formula, system, functional, remark, energy relative to 2 perovskite CaSnO3 + 1 rock-salt CaO [meV per formula unit]
Ruddlesden–Popper (RP) compound Ca3Sn2O7, stress σ = 0, HSE06 on r2SCAN+rVV10 geometries, not checked against measurements, 50.0